Crystal & Symmetry & System & Functional & Result \\
\hline
PdTeI₂ & P2₁/m, no. 11 & [100], [010] shear strain component = +0.75% & LDA & strain energy per atom 0.102 meV/atom; shear stress 0.152 GPa \\
HfTi₂Se₆ & C2/m, no. 12 & -2.4% (001) biaxial strain, out-of-plane dimension fixed & MACE-MPA-0 (machine-learned potential) & strain energy per atom 9.782 meV/atom; mean in-plane stress σ_∥ (positive = tensile) -2.841 GPa \\
GeSb₂SeTe₃ & Pm, no. 6 & biaxial ε_∥ = -3%, (001) plane & rev-vdW-DF2 & strain energy per atom 12.93 meV/atom; mean in-plane stress σ_∥ (positive = tensile) -2.333 GPa \\
HfSi₄C₄Sn & Cm, no. 8 & biaxial ε_∥ = -1.5%, (001) plane & GAM & strain energy per atom 5.519 meV/atom; mean in-plane stress σ_∥ (positive = tensile) -4.198 GPa \\
Hg₅Se₄Te & P3m1, no. 156 & uniaxial [0001] strain of -1.5%, laterally clamped & r2SCAN & strain energy per atom 1.776 meV/atom; uniaxial tensile stress (negative in compression) -1.200 GPa \\
Ag₆Ge₂O₇ & P2₁, no. 4 & uniaxial [001] strain of +2%, laterally clamped & PBEsol & strain energy per atom 1.429 meV/atom; uniaxial tensile stress (negative in compression) 1.552 GPa \\
SrAl2O4 & P21 & -0.5% biaxial strain in the (100) plane & MACE-MPA-0+D3(BJ) (machine-learned potential) & strain energy per atom 0.259 meV/atom; mean in-plane stress σ_∥ (positive = tensile) -0.600 GPa \\
MnFeZrGe2 & I-4m2 & +1% biaxial strain in the (110) plane & CHGNet 0.3.0 (machine-learned potential) & strain energy per atom 1.537 meV/atom; mean in-plane stress σ_∥ (positive = tensile) 1.573 GPa \\
La4Rh2Cu3Au & Cm & +2% biaxial strain in the (001) plane & PET-MAD-S 1.6 (machine-learned potential) & strain energy per atom 3.386 meV/atom; mean in-plane stress σ_∥ (positive = tensile) 1.080 GPa \\
SiBi4Te7 & P-3m1 & +1.5% biaxial strain in the (0001) plane & rev-vdW-DF2 & strain energy per atom 2.884 meV/atom; mean in-plane stress σ_∥ (positive = tensile) 0.924 GPa \\
Tl₂SnCl₆ & Fm3̄m, no. 225 & biaxial ε_∥ = +1.5%, (001) plane & LDA & strain energy per atom 0.758 meV/atom; mean in-plane stress σ_∥ (positive = tensile) 0.483 GPa \\
CeCoNiAs₂ & P4/nmm, no. 129 & [110] axis strained uniaxially by -3.6% & SevenNet-0 (machine-learned potential) & strain energy per atom 4.957 meV/atom; uniaxial tensile stress (negative in compression) -2.679 GPa \\
NaTaI₆ & C2/m, no. 12 & biaxial ε_∥ = +2%, (010) plane & r2SCAN+D3(BJ) & strain energy per atom 2.863 meV/atom; mean in-plane stress σ_∥ (positive = tensile) 0.555 GPa \\
epsilon-Co₃N & - & -1.5% (112̄0) biaxial strain, out-of-plane dimension fixed & SevenNet-l3i5 (machine-learned potential) & strain energy per atom 3.674 meV/atom; mean in-plane stress σ_∥ (positive = tensile) -3.784 GPa \\
RuGa₂ & Fddd, no. 70 & biaxial ε_∥ = +1%, (001) plane & SCAN & strain energy per atom 3.257 meV/atom; mean in-plane stress σ_∥ (positive = tensile) 3.150 GPa \\
C18H8N4O2 & C2/m & +2% uniaxial strain along [100] & r2SCAN+D3(BJ)-ATM & strain energy per atom 0.124 meV/atom; uniaxial tensile stress (negative in compression) 0.214 GPa \\